First-principles data

With DFT (LDA), we obtain for tin-site indium (In_Sn) in Ga1 Mg9 Sn2 in P4/mmm (site fraction 1/8) (remark: doubtful: it includes the strain energy of another functional's geometry) an energy of substitution of 0.25 eV.